Task: estimate the HSE06 result for Ga<sub>Si</sub>-C<sub>i</sub> in Si (charge 0, spin 1/2, about C2v symmetry, nucleus: Si with 1 Ga at 2.32 Å and 3 Si at 2.33 to 2.34 Å, 3.51 Å from the atom with the most spin, mean of 2 alike) (remark: the isotropic part lacks core polarization).
Answer: ²⁹Si HFC A<sub>xx</sub> (principal value of smallest magnitude) -34.6 MHz, intermediate-magnitude principal value of the ²⁹Si hyperfine tensor -34.9 MHz and ²⁹Si principal hyperfine coupling constant of largest magnitude -49.1 MHz